Task: estimate the r2SCAN result for Mg₃AuIn [C2/m].
Answer: reflectance dip wavelength 720 nm and reflectance R(λ_dip) 65 %

Q: What does r2SCAN+rVV10 give for the 155Gd Mössbauer spectrum of GdBi3O4Cl4 [Pmm2]?
A: The Gd Mössbauer isomer shift with respect to a source in SmPd₃ is 0.56 mm/s, the Gd quadrupole coupling constant is 4.06 mm/s, the main component Vzz of the EFG tensor at Gd is 9.23 ×10²¹ V/m² and the electric field gradient asymmetry η at the gadolinium nucleus is 0.37.